1. ThMn$_{4}$Al$_{8}$ (I4/mmm): r2SCAN Drude plasma energy ħΩ_p 2.40 eV, rms Fermi velocity ⟨v_F²⟩^(1/2) 2.79 ×10⁵ m/s, interconnect figure of merit ρλ 27.3 ×10⁻¹⁶ Ω m², min. plasma freq. 2.37 eV, largest intraband plasma frequency 2.45 eV, ρλ along the most favorable axis 25.8 ×10⁻¹⁶ Ω m²
2. HfTeS (C2/m): r²SCAN+rVV10 Drude plasma energy ħΩ_p 1.19 eV, rms Fermi velocity ⟨v_F²⟩^(1/2) 3.98 ×10⁵ m/s, interconnect figure of merit ρλ 156 ×10⁻¹⁶ Ω m², min. plasma freq. 0.34 eV, largest intraband plasma frequency 1.71 eV, ρλ along the most favorable axis 86.9 ×10⁻¹⁶ Ω m²
3. Zr$_{2}$Ti$_{3}$In$_{3}$ (Immm): r2SCAN Drude plasma energy ħΩ_p 2.25 eV, rms Fermi velocity ⟨v_F²⟩^(1/2) 2.61 ×10⁵ m/s, interconnect figure of merit ρλ 27.3 ×10⁻¹⁶ Ω m², min. plasma freq. 1.84 eV, largest intraband plasma frequency 2.88 eV, ρλ along the most favorable axis 17.9 ×10⁻¹⁶ Ω m²
4. Fe$_{3}$Pt$_{13}$ (Amm2): r2SCAN Drude plasma energy ħΩ_p 4.61 eV, rms Fermi velocity ⟨v_F²⟩^(1/2) 3.95 ×10⁵ m/s, interconnect figure of merit ρλ 11.8 ×10⁻¹⁶ Ω m², min. plasma freq. 4.02 eV, largest intraband plasma frequency 5.04 eV, ρλ along the most favorable axis 9.82 ×10⁻¹⁶ Ω m²
5. CeEuN$_{2}$ (R$\bar{3}$m): r2SCAN Drude plasma energy ħΩ_p 0.86 eV, rms Fermi velocity ⟨v_F²⟩^(1/2) 0.84 ×10⁵ m/s, interconnect figure of merit ρλ 73.4 ×10⁻¹⁶ Ω m², min. plasma freq. 0.67 eV, largest intraband plasma frequency 0.93 eV, ρλ along the most favorable axis 60.6 ×10⁻¹⁶ Ω m²
6. Au$_{2}$CuGe (P4/mmm): r2SCAN Drude plasma energy ħΩ_p 6.86 eV, rms Fermi velocity ⟨v_F²⟩^(1/2) 10.2 ×10⁵ m/s, interconnect figure of merit ρλ 10.9 ×10⁻¹⁶ Ω m², min. plasma freq. 6.77 eV, largest intraband plasma frequency 7.04 eV, ρλ along the most favorable axis 9.83 ×10⁻¹⁶ Ω m²
7. Mg$_{2}$Al$_{3}$Sn (R$\bar{3}$m): r2SCAN Drude plasma energy ħΩ_p 7.42 eV, rms Fermi velocity ⟨v_F²⟩^(1/2) 10.2 ×10⁵ m/s, interconnect figure of merit ρλ 9.47 ×10⁻¹⁶ Ω m², min. plasma freq. 7.07 eV, largest intraband plasma frequency 8.08 eV, ρλ along the most favorable axis 8.06 ×10⁻¹⁶ Ω m²
8. DyTi$_{2}$Ga$_{4}$ (I4/mmm): r2SCAN Drude plasma energy ħΩ_p 2.70 eV, rms Fermi velocity ⟨v_F²⟩^(1/2) 3.10 ×10⁵ m/s, interconnect figure of merit ρλ 22.8 ×10⁻¹⁶ Ω m², min. plasma freq. 2.51 eV, largest intraband plasma frequency 3.04 eV, ρλ along the most favorable axis 19.3 ×10⁻¹⁶ Ω m²
9. ScMgHf$_{2}$N (P4/mmm): r2SCAN Drude plasma energy ħΩ_p 4.05 eV, rms Fermi velocity ⟨v_F²⟩^(1/2) 4.95 ×10⁵ m/s, interconnect figure of merit ρλ 14.9 ×10⁻¹⁶ Ω m², min. plasma freq. 3.97 eV, largest intraband plasma frequency 4.20 eV, ρλ along the most favorable axis 14.0 ×10⁻¹⁶ Ω m²
10. Sc$_{4}$ZrIr$_{5}$ (P4/mmm): r2SCAN Drude plasma energy ħΩ_p 4.96 eV, rms Fermi velocity ⟨v_F²⟩^(1/2) 6.69 ×10⁵ m/s, interconnect figure of merit ρλ 14.8 ×10⁻¹⁶ Ω m², min. plasma freq. 3.54 eV, largest intraband plasma frequency 6.99 eV, ρλ along the most favorable axis 7.91 ×10⁻¹⁶ Ω m²
11. NdCoSi2 (Cmcm): r2SCAN Drude plasma energy ħΩ_p 4.40 eV, rms Fermi velocity ⟨v_F²⟩^(1/2) 5.27 ×10⁵ m/s, interconnect figure of merit ρλ 13.7 ×10⁻¹⁶ Ω m², min. plasma freq. 2.62 eV, largest intraband plasma frequency 5.41 eV, ρλ along the most favorable axis 9.29 ×10⁻¹⁶ Ω m²
12. CeAuSb (P6$_{3}$/mmc): r²SCAN+rVV10 Drude plasma energy ħΩ_p 0.42 eV, rms Fermi velocity ⟨v_F²⟩^(1/2) 2.11 ×10⁵ m/s, interconnect figure of merit ρλ 613 ×10⁻¹⁶ Ω m², min. plasma freq. 0.29 eV, largest intraband plasma frequency 0.48 eV, ρλ along the most favorable axis 510 ×10⁻¹⁶ Ω m²
13. Yb$_{5}$Pb$_{3}$ (P6$_{3}$/mcm): r2SCAN Drude plasma energy ħΩ_p 1.19 eV, rms Fermi velocity ⟨v_F²⟩^(1/2) 0.89 ×10⁵ m/s, interconnect figure of merit ρλ 42.0 ×10⁻¹⁶ Ω m², min. plasma freq. 1.01 eV, largest intraband plasma frequency 1.50 eV, ρλ along the most favorable axis 30.8 ×10⁻¹⁶ Ω m²
14. La$_{4}$Sb$_{3}$N$_{2}$ (C2/m): r²SCAN+rVV10 Drude plasma energy ħΩ_p 1.85 eV, rms Fermi velocity ⟨v_F²⟩^(1/2) 2.65 ×10⁵ m/s, interconnect figure of merit ρλ 44.4 ×10⁻¹⁶ Ω m², min. plasma freq. 1.13 eV, largest intraband plasma frequency 2.60 eV, ρλ along the most favorable axis 27.8 ×10⁻¹⁶ Ω m²
15. Nb$_{6}$FeGa$_{2}$ (P$\bar{6}$2m): r2SCAN Drude plasma energy ħΩ_p 3.53 eV, rms Fermi velocity ⟨v_F²⟩^(1/2) 3.63 ×10⁵ m/s, interconnect figure of merit ρλ 15.3 ×10⁻¹⁶ Ω m², min. plasma freq. 2.34 eV, largest intraband plasma frequency 5.14 eV, ρλ along the most favorable axis 7.47 ×10⁻¹⁶ Ω m²
16. Sr$_{2}$MgIr$_{2}$Ga (Ibam): r2SCAN Drude plasma energy ħΩ_p 2.75 eV, rms Fermi velocity ⟨v_F²⟩^(1/2) 5.27 ×10⁵ m/s, interconnect figure of merit ρλ 38.3 ×10⁻¹⁶ Ω m², min. plasma freq. 1.52 eV, largest intraband plasma frequency 3.38 eV, ρλ along the most favorable axis 27.1 ×10⁻¹⁶ Ω m²
17. Ba$_{2}$ZnIn$_{3}$Sn$_{4}$ (P$\bar{4}$m2): r2SCAN Drude plasma energy ħΩ_p 4.53 eV, rms Fermi velocity ⟨v_F²⟩^(1/2) 9.83 ×10⁵ m/s, interconnect figure of merit ρλ 26.5 ×10⁻¹⁶ Ω m², min. plasma freq. 1.08 eV, largest intraband plasma frequency 5.49 eV, ρλ along the most favorable axis 18.5 ×10⁻¹⁶ Ω m²
18. Sr2Ag17 (R-3m): r2SCAN Drude plasma energy ħΩ_p 4.88 eV, rms Fermi velocity ⟨v_F²⟩^(1/2) 8.15 ×10⁵ m/s, interconnect figure of merit ρλ 17.9 ×10⁻¹⁶ Ω m², min. plasma freq. 4.69 eV, largest intraband plasma frequency 5.24 eV, ρλ along the most favorable axis 16.6 ×10⁻¹⁶ Ω m²
19. CrPd$_{6}$Ag (P4/mmm): r2SCAN Drude plasma energy ħΩ_p 3.63 eV, rms Fermi velocity ⟨v_F²⟩^(1/2) 2.62 ×10⁵ m/s, interconnect figure of merit ρλ 11.6 ×10⁻¹⁶ Ω m², min. plasma freq. 3.01 eV, largest intraband plasma frequency 3.90 eV, ρλ along the most favorable axis 10.7 ×10⁻¹⁶ Ω m²
20. Pd3CrSe4 (P-43m): r2SCAN Drude plasma energy ħΩ_p 2.44 eV, rms Fermi velocity ⟨v_F²⟩^(1/2) 2.55 ×10⁵ m/s, interconnect figure of merit ρλ 24.2 ×10⁻¹⁶ Ω m²
21. Ta4Nb4V (I4/mmm): r2SCAN Drude plasma energy ħΩ_p 5.08 eV, rms Fermi velocity ⟨v_F²⟩^(1/2) 3.99 ×10⁵ m/s, interconnect figure of merit ρλ 8.34 ×10⁻¹⁶ Ω m², min. plasma freq. 4.30 eV, largest intraband plasma frequency 6.37 eV, ρλ along the most favorable axis 5.28 ×10⁻¹⁶ Ω m²
22. La3MgPt2AuIn2 (Amm2): r2SCAN Drude plasma energy ħΩ_p 3.07 eV, rms Fermi velocity ⟨v_F²⟩^(1/2) 3.42 ×10⁵ m/s, interconnect figure of merit ρλ 19.8 ×10⁻¹⁶ Ω m², min. plasma freq. 2.37 eV, largest intraband plasma frequency 4.04 eV, ρλ along the most favorable axis 11.9 ×10⁻¹⁶ Ω m²
23. Li$_{5}$Sn$_{2}$ (R$\bar{3}$m): r2SCAN Drude plasma energy ħΩ_p 4.24 eV, rms Fermi velocity ⟨v_F²⟩^(1/2) 8.93 ×10⁵ m/s, interconnect figure of merit ρλ 25.0 ×10⁻¹⁶ Ω m², min. plasma freq. 3.89 eV, largest intraband plasma frequency 4.40 eV, ρλ along the most favorable axis 23.7 ×10⁻¹⁶ Ω m²
24. PtAlCrO$_{6}$ (P4$_{2}$nm): r2SCAN Drude plasma energy ħΩ_p 0.65 eV, rms Fermi velocity ⟨v_F²⟩^(1/2) 1.55 ×10⁵ m/s, interconnect figure of merit ρλ 204 ×10⁻¹⁶ Ω m², min. plasma freq. 0.31 eV, largest intraband plasma frequency 0.76 eV, ρλ along the most favorable axis 154 ×10⁻¹⁶ Ω m²
25. YPt$_{2}$Zn (Pnma): r2SCAN Drude plasma energy ħΩ_p 3.75 eV, rms Fermi velocity ⟨v_F²⟩^(1/2) 4.52 ×10⁵ m/s, interconnect figure of merit ρλ 18.0 ×10⁻¹⁶ Ω m², min. plasma freq. 3.05 eV, largest intraband plasma frequency 4.83 eV, ρλ along the most favorable axis 11.7 ×10⁻¹⁶ Ω m²
26. 3R-Ta$_{2}$CS$_{2}$: r²SCAN+rVV10 Drude plasma energy ħΩ_p 4.19 eV, rms Fermi velocity ⟨v_F²⟩^(1/2) 6.16 ×10⁵ m/s, interconnect figure of merit ρλ 18.9 ×10⁻¹⁶ Ω m², min. plasma freq. 1.62 eV, largest intraband plasma frequency 5.00 eV, ρλ along the most favorable axis 13.3 ×10⁻¹⁶ Ω m²
27. Sc$_{4}$AuS$_{2}$ (Cmcm): r2SCAN Drude plasma energy ħΩ_p 2.46 eV, rms Fermi velocity ⟨v_F²⟩^(1/2) 3.24 ×10⁵ m/s, interconnect figure of merit ρλ 28.9 ×10⁻¹⁶ Ω m², min. plasma freq. 1.60 eV, largest intraband plasma frequency 3.45 eV, ρλ along the most favorable axis 16.5 ×10⁻¹⁶ Ω m²
28. AuInGa$_{3}$ (P2$_{1}$/m): r2SCAN Drude plasma energy ħΩ_p 6.37 eV, rms Fermi velocity ⟨v_F²⟩^(1/2) 9.55 ×10⁵ m/s, interconnect figure of merit ρλ 12.3 ×10⁻¹⁶ Ω m², min. plasma freq. 5.53 eV, largest intraband plasma frequency 7.32 eV, ρλ along the most favorable axis 9.83 ×10⁻¹⁶ Ω m²
29. Ca2Pt4ZnSb3 (P-4m2): r2SCAN Drude plasma energy ħΩ_p 4.45 eV, rms Fermi velocity ⟨v_F²⟩^(1/2) 6.14 ×10⁵ m/s, interconnect figure of merit ρλ 16.0 ×10⁻¹⁶ Ω m², min. plasma freq. 3.95 eV, largest intraband plasma frequency 4.68 eV, ρλ along the most favorable axis 14.2 ×10⁻¹⁶ Ω m²
30. Y6NiIr (Pmc21): r2SCAN Drude plasma energy ħΩ_p 1.38 eV, rms Fermi velocity ⟨v_F²⟩^(1/2) 1.40 ×10⁵ m/s, interconnect figure of merit ρλ 41.0 ×10⁻¹⁶ Ω m², min. plasma freq. 1.20 eV, largest intraband plasma frequency 1.48 eV, ρλ along the most favorable axis 36.2 ×10⁻¹⁶ Ω m²
31. Sc$_{4}$RhZn$_{2}$Ga (R$\bar{3}$m): r2SCAN Drude plasma energy ħΩ_p 3.44 eV, rms Fermi velocity ⟨v_F²⟩^(1/2) 3.80 ×10⁵ m/s, interconnect figure of merit ρλ 16.7 ×10⁻¹⁶ Ω m², min. plasma freq. 3.20 eV, largest intraband plasma frequency 3.56 eV, ρλ along the most favorable axis 15.6 ×10⁻¹⁶ Ω m²
32. Ca$_{6}$InO$_{8}$ (Fm$\bar{3}$m): r2SCAN Drude plasma energy ħΩ_p 0.82 eV, rms Fermi velocity ⟨v_F²⟩^(1/2) 1.10 ×10⁵ m/s, interconnect figure of merit ρλ 85.1 ×10⁻¹⁶ Ω m², transport spin polarization -100 %